Computed values

InGaPSb (Pmm2), -2.4% biaxial strain in the (001) plane by PBEsol => lowest optical phonon at the zone centre (negative if imaginary) 45.10 cm⁻¹